Calculated properties

Task: estimate the r²SCAN+rVV10 on r²SCAN geometries result for the recoil ejection of O from the surface of TiN(100) after 5.6 per nm² N-to-2 O replacements on the bare surface (O atom 2.09 Å below the topmost atom, with 4 O-Ti bonds to the surface, recoil along the outward surface normal, 0.71 nm² cell, 0 K) (remark: not checked against measurements).
Answer: frozen-geometry removal energy E_rem of neutral O 8.75 eV

Task: estimate the r2SCAN result for Si replacing Sb (SiSb) in GaSb-I (charge -1, atom: Sb with 4 Ga at 2.65 to 2.69 Å, 4.3 Å from the defect).
Answer: ground-state partial charge on antimony from Bader analysis -0.32 e and shift in the QTAIM atomic charge of Sb from its value in the defect-free crystal -0.01 e

Task: estimate the ωB97M-V/SMD//B3LYP-D4 result for water-induced Ga–As bond scission in aqueous Ga(OH)2(H2O)-AsH2 (a molecular model of GaAs) (3 extra explicit H2O, pure water, hydrolysis reaction) (remark: this method missed its lab check; the metal has fewer neighbors than in many solids, so may react far more easily than its film; the metal may hold too few waters; ωB97M-V's barriers on metals are below measured ones).
Answer: gas-phase electronic energy component of the Gibbs free energy of activation at 25 °C 128.1 kJ/mol, continuum solvation component of the Gibbs free energy barrier at 25 °C -38.0 kJ/mol, ΔZPE term of the free-energy barrier ΔG‡ at 25 °C -15.0 kJ/mol, finite-temperature enthalpy correction to the Gibbs free energy barrier (without ZPVE) at 25 °C -1.6 kJ/mol and entropic contribution (−TΔS‡) to the Gibbs free energy of activation at 25 °C 3.5 kJ/mol

Task: estimate the rev-vdW-DF2//r²SCAN+rVV10 result for the reaction N-Si(SiCl3)Cl2* + NH2 → N-Si(SiCl3)Cl(NH2)* + Cl (ligand's substitution by a radical; following N-H* + Si2Cl6 → N-Si(SiCl3)Cl2* + HCl; the grafted Si is bonded to one NH of the surface; SiCl3 = trichlorosilyl) on β-Si3N4(0001) with 6.0 NH2 and 6.0 NH per nm² (1.50 nm² cell) (remark: not checked against measurements; a barrierless path may exist).
Answer: E_act, referenced to the start of the path 0.33 eV and TS energy relative to isolated reactants 0.11 eV

Task: estimate the rev-vdW-DF2 result for HfHCp(NH)Cl adsorbed on Hf/N-terminated HfN(100).
Answer: longest intra-adsorbate C-C bond length 1.43 angstrom, d(Hf–Cl) in the adsorbate 2.59 angstrom, d(Hf–H) in the adsorbate 2.07 angstrom and d(Hf–N) in the adsorbate 2.06 angstrom

Q: What does r2SCAN give for W diffusion along the Σ7 (0001) twist grain boundary in hcp Ru (remark: this method missed its lab check)?
A: The relative stability of substitutional W (energy above the lowest-energy W state there) is 0.00 eV and the excess energy of the W_Ru–V_Ru defect complex over the most favorable W state there is 1.80 eV.

Task: estimate the rev-vdW-DF2 result for the band of the Hf-O stretch of OH bonded to Hf (one mode per cell) at the reacting site after the step O-H* + RuCp2 → O-Ru(C5H5)* + CpH on hydroxylated monoclinic HfO2(-111), with 2.3 terminal OH and 2.3 bridging OH per nm² (1.3 nm² cell) (remark: not checked against measurements; the product may have lower forms; less sure, as it couples to atoms that were held).
Answer: IR intensity per cell with the field normal to the surface 20 km/mol

Task: estimate the HSE06 on r²SCAN geometries result for Sc on Ga's site at the threading mixed (a+c) dislocation in GaN (P63mc) (Burgers vector 1/3⟨11-23⟩, line along [0001], glide plane (1-100), lowest core structure found, one defect per 10.4 Å of line) (remark: the same calculation in r2SCAN missed its lab check in Si; may not be converged with the cell's size; the clean core glided as it trapped holes).
Answer: defect–dislocation interaction energy, attraction counted as positive, Fermi energy 1 eV above the valence band edge 1.30 eV and defect–dislocation interaction energy, attraction counted as positive, Fermi energy 2.79 eV above the valence band edge 1.30 eV